Q: What does DFT (PBE) give for PbSi4C5 [R3m] (under biaxial strain of -3.6% in the (0001) plane)?
A: The lattice constant a is 3.102 Å, the lattice constant c is 40.37 Å, the density is 5.622 g/cm³, the mean distance to the nearest neighbour is 1.900 Å, the shortest distance from C to its first shell of neighbours is 1.826 Å and the longest distance from C to its first shell of neighbours is 1.903 Å.